Formula  Symmetry  Functional  Result
CaPd2Ga2  I4/mmm  r²SCAN  plasma frequency 5.01 eV; root mean square (RMS) electron velocity on the Fermi surface 6.46 ×10⁵ m/s; ρ0λ product 13.8 ×10⁻¹⁶ Ω m²; minimum plasma frequency 4.84 eV; highest plasma frequency ωp in any direction 5.35 eV; ρλ product along the best axis 13.4 ×10⁻¹⁶ Ω m²
C15H12N2O3  P21  r²SCAN+rVV10  m*h,b 9.2 m₀; mh* along [101] 18 m₀
monoclinic Cu2S3Si  -  r²SCAN  zz component of the Si electric-field-gradient tensor in its principal axis system -3.36 ×10²¹ V/m²; Si quadrupolar asymmetry parameter ηQ 0.66
AuGe2La2  C2/m  r²SCAN  lanthanum 5d occupation number per atom 2.1; occupied La 5d band centre relative to EF -2.31 eV; lanthanum 4f occupation number per atom 0.2; occupied La 4f band centre relative to EF -1.82 eV; gold 5d occupation number per atom 9.5; occupied Au 5d band centre relative to EF -5.29 eV